Computed values

Task: estimate the DFT-r2SCAN result for SnAlPd4Mn2 in R-3m, #166.
Answer: 3d-projected local density of states at the Fermi level per eV per manganese atom 0.26, 4d-projected local density of states at the Fermi level per eV per palladium atom 0.19, 3p-projected local density of states at the Fermi level per eV per aluminum atom 0.42, 5s-projected local density of states at the Fermi level per eV per tin atom 0.063 and 5p-projected local density of states at the Fermi level per eV per tin atom 0.41